Computed values

formula & symmetry & theory & remark & mixing enthalpy with respect to P31m Be$_{5}$CdTe$_{6}$ and P31m Mg$_{5}$CdTe$_{6}$ [meV/atom] \\
\hline
ordered Mg$_{1.5}$Cd$_{0.5}$BeTe$_{3}$ & Cm, #8 & DFT-HSE06 & doubtful: it includes the strain energy of another functional's geometry & 41.88 \\